Calculated properties

compound & space group & case & method & remark & result \\
\hline
BaCaZnP2 & Cmc2_1, #36 & (130) face & r2SCAN+rVV10 & - & specific surface energy 0.86 J m⁻² \\
Na4Sn2Bi5 & P2/m, #10 & (100) face & r2SCAN+rVV10 & perhaps lowered by a distortion & specific surface energy 0.39 J m⁻² \\
Ca2Sn3O8 & C2/m & - & r2SCANh & - & calculated smallest direct band-gap energy E_g,dir 4.48 eV; calculated E_g (with SOC) 4.21 eV; crystallographic density D_x 5.24 g cm⁻³; energy relative to competing phases 20 meV per atom \\
CuAu-ordered Ga2SbAs & P-4m2 & bands: hse06, direction: fastest, kelvin: 300, field: 100, length: 50, height: 0.22 & ensemble Monte Carlo (on r2SCAN's valleys corrected by HSE06, with an input set by hand) & with an input chosen by hand & maximum of the electron velocity–field curve 1.87 10⁷ cm/s; electric field to reach 90% of the maximum electron drift velocity 1.2 kV/cm; electron velocity roll-off from the peak field E_p to 2E_p 19 %; transient electron drift velocity averaged over the initial 50 nm at 100 kV/cm 5.57 10⁷ cm/s; Monte Carlo electron mobility along the field 21000 cm²/(V s) \\